First-principles data

substitutional C on the Si site near the SiO2/4H-SiC(11-20) interface (depth 0.9 Å in 4H-SiC, interface 1) was studied in r²SCAN (remark: one site in one model; the same calculation in HSE06 missed its lab check), where its defect level (0/-1) above E_V of 4H-SiC equals 2.48 eV.